DFT results

crystal	space group	system	method	result
ordered Ag₂AuTa₀.₅Nb₀.₅S₄	P-4m2, no. 115	under biaxial strain of -1% in the (001) plane	HSE06	calculated VBM–CBM gap 2.17 eV
Au₂SrGe₂	I4/mmm, no. 139	-	optPBE-vdW	heat of formation -0.45 eV atom⁻¹